With PBEsol, we obtain for TiIrO4 (P21/c) a formation energy of -1.95 eV per atom. With PET-OMAD-S (machine-learned potential), we obtain for ordered In₀.₂₅Al₀.₇₅As (Cm, no. 8) a formation energy of -0.36 eV per atom.